CoAuP in P4/nmm
functional: N12
remark: doubtful: it relaxed to a cell whose proportions differ from the given one's by over 8%
volume: 13.3 Å³ per atom

Sn3SSe2 in C2/m
functional: PET-OMat-S (machine-learned potential)
volume: 26.8 Å³ per atom